DFT results

Task: estimate the rev-vdW-DF2 result for an ordered monolayer of the phosphonic acid C10H6F17O3P (R-PO(OH)2 → RPO3H* + ½ H2, R = 1H,1H,2H,2H-perfluorodecyl) on bare Al(111) (2.42 molecules per nm², 1 per cell) (remark: this kind of calculation missed its lab check; such tilts were far too large).
Answer: chain tilt θt away from the perpendicular to the surface 56 deg

Task: estimate the rev-vdW-DF2 result for an ordered monolayer of the amine C12H27N (R-NH2 → RNH2*, R = dodecyl) on bare Re(0001) (5.08 molecules per nm², 1 per cell) (remark: this kind of calculation missed its lab check; such tilts were far too large).
Answer: chain tilt θt away from the perpendicular to the surface 30 deg

Task: estimate the rev-vdW-DF2 result for an ordered monolayer of the sulfonic acid C8H18O3S (R-SO3H → RSO3* + H*, R = octyl, H* on a surface anion) on unpassivated (110) face of rutile-structured SnO₂ (2.33 molecules/nm², 1 per cell) (remark: this kind of calculation missed its lab check; sensitive to the slab's thickness; such tilts were far too large).
Answer: chain tilt θt away from the perpendicular to the surface 65 deg

Q: What does rev-vdW-DF2 give for an ordered monolayer of the thiol C11H25NS (R-SH → RS* + ½ H2, R = 11-aminoundecyl) on pristine Ir(111) (5.24 molecules/nm², 1 per cell) (remark: this kind of calculation missed its lab check; such tilts were far too large)?
A: The chain tilt θt away from the perpendicular to the surface is 4 deg.

Task: estimate the rev-vdW-DF2 result for an ordered monolayer of the carboxylic acid C11H5F17O2 (R-COOH → RCOO* + H*, R = 1H,1H,2H,2H-perfluorodecyl, H* on a surface anion) on bare β-Ga₂O₃(010) (1.46 molecules/nm², 1 per cell) (remark: this kind of calculation missed its lab check; such tilts were far too large).
Answer: chain tilt θt away from the perpendicular to the surface 77 deg

Q: What does rev-vdW-DF2 give for an ordered monolayer of the thiol C10H5F17S (R-SH → RS* + ½ H2, R = 1H,1H,2H,2H-perfluorodecyl) on bare TiC(100) surface (2.68 molecules/nm², 1 per cell) (remark: this kind of calculation missed its lab check; such tilts were far too large)?
A: The chain tilt θt away from the perpendicular to the surface is 49 deg.

Q: What does rev-vdW-DF2 give for an ordered monolayer of the alcohol C18H38O (R-OH → RO* + H*, R = octadecyl, H* on a surface anion) on pristine m-ZrO₂(001) (3.73 molecules/nm², 1 per cell) (remark: this kind of calculation missed its lab check; such tilts were far too large)?
A: The chain tilt θt away from the perpendicular to the surface is 50 deg.